- BaPbHgO2I2 [Cm, #8]: HSE computed E_g^dir 3.45 eV, computed band gap including spin-orbit coupling 2.80 eV, computed E_g^dir (with SOC) 3.12 eV
- Cs2CdCr4O14·2H2O [P-1, #2]: HSE computed E_g^dir 4.20 eV, computed band gap including spin-orbit coupling 4.18 eV
- Cs2AgF8 [C2/m]: HSE computed E_g^dir 1.64 eV
- CsCrSnS4 [Pm, #6]: r2SCAN+rVV10 computed E_g^dir 1.75 eV, computed band gap including spin-orbit coupling 1.44 eV
- Rh(SO4)F [P-1, #2]: HSE computed E_g^dir 3.30 eV, computed band gap including spin-orbit coupling 3.22 eV
- Fr3Ca2I2Br5 [I4/mmm, #139]: r2SCAN+rVV10 computed E_g^dir 4.65 eV, computed band gap including spin-orbit coupling 4.33 eV, computed E_g^dir (with SOC) 4.33 eV
- Li4Ni2OF7 [Cm, #8]: HSE computed E_g^dir 2.99 eV
- C3H12Li2N6O7S [C2/c, #15]: HSE computed E_g^dir 7.10 eV, computed band gap including spin-orbit coupling 7.10 eV
- CsCu(BF4)2 [R-3, #148]: r²SCAN computed E_g^dir 2.16 eV
- Fr3MoCl6 [P-31c, #163]: r2SCAN+U+rVV10 computed E_g^dir 3.93 eV, computed band gap including spin-orbit coupling 3.87 eV
- ZnTiSiO5 [Cc, #9]: HSE computed E_g^dir 4.83 eV, computed band gap including spin-orbit coupling 4.80 eV
- C8H10K2N2Zn [C2/c, #15]: HSE computed E_g^dir 6.09 eV, computed band gap including spin-orbit coupling 6.09 eV